Task: estimate the PET-OMat-S (machine-learned potential) result for CoNiCu [P3m1] (-3% uniaxial strain along [1-100], other dimensions held).
Answer: strain-induced change in total energy 10.46 meV per atom and uniaxial stress (tension positive) -10.52 GPa

Q: What does PET-OMAD-S (machine-learned potential) give for ordered Hf$_{0.8}$Zr$_{0.2}$C [No. 166] (ε$_{biax}$ = -1.5% in the (0001) plane)?
A: The strain-induced change in total energy is 7.732 meV per atom and the mean in-plane normal stress in the tension-positive convention is -6.965 GPa.

Q: What does PBEsol give for Ge$_{3}$S$_{2}$Se [No. 164]?
A: The average volume per atom is 20 Å^3/atom.

Task: estimate the r²SCAN+SOC result for Sc$_{5}$Lu$_{3}$Te [No. 189] (remark: doubtful: it includes the strain energy of another functional's geometry).
Answer: E$_{form}$ -0.3 eV/atom

Q: What does r²SCAN+D3(BJ) give for AlB$_{3}$N$_{4}$ [No. 44] (pressure: 1.5 GPa) (remark: doubtful)?
A: The hole effective mass (harmonic mean over directions) is 1.131 m_e.

Q: What does PBE give for Zn$_{3}$LiSbO$_{6}$ [No. 167]?
A: The average volume per atom is 12 Å^3/atom.

Q: What does LAK give for PtOS [No. 156]?
A: The theoretical smallest valence-to-conduction band gap at the same k-point is 1.576 eV.

Q: What does r2SCAN give for TiVCN [No. 160] (uniaxially strained by -1.2% along [0001])?
A: The mean lateral strain ε$_{lat}$ is 0.275 %.